Within HSE06 ΔSCF on r2SCAN geometries, Cd$_{i}$ in diamond cubic silicon (charge +2, atom: Cd with 10 Si at 2.53 to 2.82 Å, part of the defect) (remark: such values missed their lab check, which had only other elements; one k-point can split like atoms by about 0.3 eV) is found to have a Cd 3d XPS chemical shift vs. Cd on the Si site (q = -2) of 3.40 eV.